{"formula": "I4/mcm Ta5Si3(101) on P-3m1 Cs2PtC2(10-10)", "xc": "r2SCAN+rVV10", "d_min (film–substrate) [angstrom]": 2.18, "interfacial dipole [eV]": 3.55}